{"compound": "β-Si₃N₄", "method": "PBEsol", "computed band gap [eV]": 4.2, "measured": "Si3N4 (amorphous): band gap 5.0 eV (stoichiometric)"}
{"compound": "Ba2SnGeTe4", "system": "sheet", "method": "LDA", "computed band gap [eV]": 0.5}
{"compound": "Ge₅SiP₆", "space_group": "Cm", "method": "PBE0@PBE", "computed band gap [eV]": 1.2}
{"compound": "ordered Ba₀.₅Sr₀.₅TiO₃", "space_group": "Pm", "system": "+2.4% biaxial strain in the (001) plane", "method": "PBE", "computed band gap [eV]": 1.8, "measured": "Ba0.5Sr0.5TiO3 (alloy, Pm-3m): optical gap 3.2 eV (film, spin-coated at 8000 rpm on Si(100), annealed 850 C, reflectance Tauc plot)"}
{"compound": "SnO₂", "space_group": "P6₄22", "method": "HSE03", "computed band gap [eV]": 3.5, "measured": "SnO2 (P42/mnm): band gap 3.6 eV (n-type)"}
{"compound": "CdZrO₂Br₂", "space_group": "P4mm", "system": "at 4 GPa", "method": "HSE06@PBE", "computed band gap [eV]": 2.9}
{"compound": "SnZnO₂", "space_group": "Pm", "method": "PBE+D3(BJ)", "computed band gap [eV]": 0.2}
{"compound": "ordered Hf₀.₇₅Zr₀.₂₅O₂", "space_group": "I4̄2m", "method": "LAK", "computed band gap [eV]": 5.2}